First-principles data

Ga3PN2 (Cmc21, No. 36) by PET-OMat-S (machine-learned potential) => mixing enthalpy with respect to P3m1 GaP and P3m1 GaN 123.1 meV atom⁻¹